Bi3Sb5P6Se2 (Cm) / hybrid DFT (HSE06) (remark: doubtful: it relaxed to a cell whose proportions differ from the given one's by over 8%) / D(E) averaged from about 0.4 eV below to about 0.4 eV above EF: 0.235 states/eV per atom / energy of mixing ΔE_mix (reference states: Bi₄P₃Se and Sb₄P₃Se, both in space group Pm): -9.183 meV per atom
W-Ni compound WNi₃ (Pm3̄n, cubic), Pt-for-Ni substitution (Pt(Ni)), 8.33% Pt-doped / AM05 / D(E) averaged from about 0.4 eV below to about 0.4 eV above EF: 0.418 states/eV per atom
gamma′-Co₃Ti, Re-for-Co substitution (Re(Co)), 16.7% Re-doped / DFT (r2SCAN) / D(E) averaged from about 0.4 eV below to about 0.4 eV above EF: 0.893 states/eV per atom / spin polarization ratio near the Fermi energy: -48.66 % / total spin magnetic moment of the cell: 6.071 Bohr magnetons / maximum local spin moment: 1.760 Bohr magnetons
Ca₃Pt₂Rh₂Ge₄ (calcium platinum rhodium germanide) (C2/m, monoclinic), Sn-for-Ge substitution (Sn(Ge)) (3-fold site), 1 out of 12 / DFT (r2SCAN) / D(E) averaged from about 0.4 eV below to about 0.4 eV above EF: 0.382 states/eV per atom
V6RhPd (Pm-3), neutral C interstitial, 32-atom cell / hybrid DFT (HSE06) / D(E) averaged from about 0.4 eV below to about 0.4 eV above EF: 0.741 states/eV per atom
LaMn2BSi2 (P4/mmm), neutral Si-on-Mn antisite, 24-atom cell / DFT (PBEsol) / D(E) averaged from about 0.4 eV below to about 0.4 eV above EF: 0.586 states/eV per atom / spin polarization ratio near the Fermi energy: -9.92 % / total spin magnetic moment of the cell: 2.141 Bohr magnetons / maximum local spin moment: 0.820 Bohr magnetons
Sc2AsSe (P63/mmc), Mo substituting for Sc, 1 in 16 / DFT (r2SCAN) / D(E) averaged from about 0.4 eV below to about 0.4 eV above EF: 0.388 states/eV per atom
Mg-Pt-Au compound Mg₂Pt₅Au (Pbam, orthorhombic) / SCAN+rVV10 / D(E) averaged from about 0.4 eV below to about 0.4 eV above EF: 0.678 states/eV per atom
cubic perovskite SrFeO3 (Pm-3m), La substituting for Sr, 1 in 7 / DFT (PBEsol) / D(E) averaged from about 0.4 eV below to about 0.4 eV above EF: 0.270 states/eV per atom / spin polarization ratio near the Fermi energy: -39.71 % / total spin magnetic moment of the cell: 23.35 Bohr magnetons / maximum local spin moment: 2.666 Bohr magnetons
W2Ag2CuAl3 (P4mm), neutral Cu-on-W antisite (next to 4 Ag and 8 Al), 32-atom cell / DFT (r2SCAN) / D(E) averaged from about 0.4 eV below to about 0.4 eV above EF: 0.514 states/eV per atom
SrInP (P4/nmm) / SCAN+rVV10 / D(E) averaged from about 0.4 eV below to about 0.4 eV above EF: 0.269 states/eV per atom
La8Sb2Se5S (Fmmm), close pair / DFT (PBEsol) / D(E) averaged from about 0.4 eV below to about 0.4 eV above EF: 0.565 states/eV per atom / pair interaction energy E_int (negative values indicate attraction): -0.016 eV
Mo-Al compound Mo₅Al₃ (C2/c, monoclinic), Mn-for-Mo substitution (Mn(Mo)) (14-fold site), 1 out of 20 / DFT (PBEsol) / D(E) averaged from about 0.4 eV below to about 0.4 eV above EF: 0.634 states/eV per atom / spin polarization ratio near the Fermi energy: 2.55 % / total spin magnetic moment of the cell: 1.429 Bohr magnetons / maximum local spin moment: 1.424 Bohr magnetons
Ti-Ta-Nb compound TiTaNb (P3m1, trigonal) / DFT (PBEsol) / D(E) averaged from about 0.4 eV below to about 0.4 eV above EF: 1.439 states/eV per atom
Sr-Al-Sn compound Sr₅Al₅Sn (P6̄m2, hexagonal) / r²SCAN+SOC (remark: doubtful) / D(E) averaged from about 0.4 eV below to about 0.4 eV above EF: 0.351 states/eV per atom
Ta-Ir compound TaIr₃ (R3̄m, rhombohedral), Zr-for-Ta substitution (Zr(Ta)) (site 1 of 2), 1 out of 12 / DFT (r2SCAN) / D(E) averaged from about 0.4 eV below to about 0.4 eV above EF: 0.392 states/eV per atom